Calculated properties

At the r²SCAN level, In2BP2As (Imm2) shows a calculated density of 4.953 g/cm^3, a nearest-neighbor distance averaged over all atoms of 2.199 Å, a unit-cell edge length a of 3.863 Å, a b-axis lattice constant of 11.57 Å, a unit cell dimension c of 5.660 Å and an average B-site bond length (4 nearest neighbors) of 2.108 Å. At the GGA-PBE level, RbAu3O2 (P-3m1) shows a calculated density of 7.278 g/cm^3, a nearest-neighbor distance averaged over all atoms of 2.341 Å, a unit-cell edge length a of 6.147 Å, a unit cell dimension c of 4.938 Å and an average Au-site bond length (2 nearest neighbors) of 2.041 Å.